heavily As-doped 4H-SiC (P6_3mc) with 2.08% substitution on the Si sublattice (1.0×10²¹ cm⁻³), periodic array of neutral dopants, site beside 4 C (quasi-cubic), at the undoped r2SCAN lattice, site symmetry 3m; r²SCAN (remark: not checked against measurements; another form is close in energy, and other methods may prefer it); interatomic distance from As averaged over its first nearest neighbors (1NN): 1.929 Å; shortest distance from As to an atom in its first coordination shell: 1.929 Å; maximum nearest-neighbor (NN) distance d<sub>max</sub> of As: 1.931 Å; deviation of the arsenic position from the ideal site: 0.01 Å; average nearest-neighbor distance of the replaced atom in the undoped crystal: 1.885 Å; mean lattice strain Δa/a on cell relaxation: 0.097 %
Si (Fd-3m) with As on 3.12% of the Si sites (1.5×10²¹ cm⁻³), periodic array of neutral dopants, at the undoped r2SCAN lattice, site symmetry -43m; r²SCAN (remark: not checked against measurements); interatomic distance from As averaged over its first nearest neighbors (1NN): 2.425 Å; deviation of the arsenic position from the ideal site: 0.00 Å; average nearest-neighbor distance of the replaced atom in the undoped crystal: 2.357 Å